{"formula": "germanium", "case": "Sb_Ge–Sn_Ge, at the measured lattice, charge +1, atom: Ge with 3 Ge at 2.44 to 2.45 Å and 1 Sb at 2.61 Å, 2.6 Å from the defect", "xc": "r²SCAN ΔSCF", "remark": "such values missed their lab check; one k-point can split like atoms by about 0.3 eV", "core-level Ge 2p binding-energy shift (relative to the perfect crystal) [eV]": 0.42, "initial-state part of the Ge 2p shift (relative to the perfect crystal) [eV]": 0.43, "final-state (screening) part of the Ge 2p shift (relative to the perfect crystal) [eV]": -0.01}
{"formula": "fully strained Si0.5Ge0.5 on Si(001)", "case": "Ge atom (bonded to 2 Si at 2.42 to 2.47 Å and 1 Ge at 2.45 Å; 2.1 Å from the defect's centre; 6.4 Å into the Si0.5Ge0.5 from the interface) at a Ge vacancy (charge -1; spin moment 1 μB; 7.8 Å into the Si0.5Ge0.5 from the interface) in a stack", "xc": "r²SCAN ΔSCF on HSE06 geometries", "remark": "atoms' shifts narrowly missed their lab check; one small model of the interface; the mean of any spin-split line", "core-level Ge 2p binding-energy shift (relative to the mean line inside the Si0.5Ge0.5 without the defect) [eV]": -0.82}
{"formula": "SiO2 on unstrained Si0.25Ge0.75(001)", "case": "Ge atom (bonded to 1 F at 1.76 Å, 2 Si at 2.37 to 2.44 Å and 1 Ge at 2.47 Å; bonded to the added F; 1.5 Å into the Si0.25Ge0.75 from the interface) at a Ge dangling bond (backed by two Si and one Ge) with added F (charge 0; 0.6 Å into the Si0.25Ge0.75 from the interface) in a stack", "xc": "HSE06 ΔSCF", "remark": "atoms' shifts narrowly missed their lab check; one small model of the interface; the alloy is an ordered stand-in", "core-level Ge 2p binding-energy shift (relative to the mean line inside the Si0.25Ge0.75 without the defect) [eV]": 0.48}
{"formula": "GeO2 on Ge(001)", "case": "Ge atom (bonded to 2 O at 1.76 to 1.98 Å and 2 Ge at 2.42 to 2.45 Å; 2.4 Å from the defect's centre; 1.0 Å into the Ge from the interface) at interstitial H (charge +1; 1.0 Å into the amorphous GeO2 from the interface) in a stack", "xc": "r²SCAN ΔSCF on HSE06 geometries", "remark": "atoms' shifts narrowly missed their lab check; one small model of the interface", "core-level Ge 2p binding-energy shift (relative to the mean line inside the Ge without the defect) [eV]": 1.50}
{"formula": "hexagonal germanium dioxide", "case": "V_Ge–V_O, charge -2, atom: Ge with 5 O at 1.81 to 1.93 Å, 2.2 Å from the defect", "xc": "HSE06 ΔSCF on r²SCAN geometries", "remark": "such values missed their lab check; an unsure alignment", "core-level Ge 2p binding-energy shift (relative to the perfect crystal) [eV]": -1.06}